DFT results

With DFT-r2SCAN, we obtain for YCuSn in P6₃/mmc a formation enthalpy of -0.60 eV/atom.